DFT results

formula, symmetry, system, method, remark, result
Ba1 Sr2 Zn1, P4mm, -, optB88-vdW, -, density of states within about 0.4 eV of the Fermi energy 1.026 states/eV per atom
A15 Mo3Pt, -, "Bi replacing Pt (BiPt), 1 in 8", mBEEF, doubtful: it includes the strain energy of another functional's geometry, substitution energy E_sub 2.2 eV
Ba8 Br1 Cl1 I2 N4, P2/m, -, DFT (PBEsol), doubtful: it relaxed to a cell whose proportions differ from the given one's by over 8%, directional harmonic mean hole mass ⟨1/mh*⟩⁻¹ 1.395 m0; mixing energy relative to Ba4N2BrI and Ba4N2ClI in the R-3m structure 1.713 meV/atom
Sn1 Te8 Ti4, R-3m, "Se replacing Te (SeTe) (4-fold site), 1 in 16", DFT (r2SCAN), -, a-axis length 7.658 Å; c 22.70 Å; average nearest-neighbor distance at the 4-coordinate dopant site 2.656 Å; change in cell volume per atom -1.622 %
CrB-type yttrium monosilicide, -, "Pt replacing Y (PtY), 12.5% Pt", WC, -, density of states within about 0.4 eV of the Fermi energy 0.529 states/eV per atom
B1 Ga1 La1 Ni3, P-31m, "neutral Ni on the B site (NiB), 36-atom cell", DFT (PBEsol), -, density of states within about 0.4 eV of the Fermi energy 0.629 states/eV per atom
As3 In6 N1 P2, P1, "neutral P-site vacancy (VP) (site 2 of 2), 24-atom cell, from the pure elements", mBEEF, doubtful: it includes the strain energy of another functional's geometry, energy of formation 2.2 eV
Co1 Cu3 Zr4, Pmm2, "neutral Zr-site vacancy (VZr) (next to 7 Cu), 32-atom cell, from the pure elements", hybrid DFT (HSE06), doubtful: it includes the strain energy of another functional's geometry, energy of formation 2.5 eV
Au1 Co2 Sc5, Fmmm, "Cu replacing Au (CuAu), 1 in 4", optPBE-vdW, doubtful: it includes the strain energy of another functional's geometry, substitution energy E_sub 1.5 eV
pentaniobium trisilicide, P6_3/mcm, "W replacing Si (WSi), 1 in 12", TASK, -, density of states within about 0.4 eV of the Fermi energy 0.569 states/eV per atom
Ag1 Rh2 Zr2, P4/mbm, "(100) surface plane, 3.7 Å film", DFT (r2SCAN), doubtful, density of states within about 0.2 eV of the Fermi energy 0.702 states/eV per atom
wolframite-type scandium tantalate, -, "Hf replacing Ta (HfTa), 25% Hf", DFT (r2SCAN), -, a-axis length 4.834 Å; cell parameter along the b axis 5.702 Å; c 5.155 Å; average nearest-neighbor distance at the 6-coordinate dopant site 2.087 Å; change in cell volume per atom 1.657 %